formula; method; d(C_ads–Ru_surf), shortest [angstrom]; d(O_ads–Ru_surf), shortest [angstrom]; maximum C-C bond length within the adsorbate [angstrom]; intra-adsorbate C–O bond length [angstrom]
cyclic surface species [C(C(CH₂)₂)CH(O)CHC(CH₂)CHCH] on Ru(0001); rev-vdW-DF2; 2.13; 1.98; 1.54; 1.42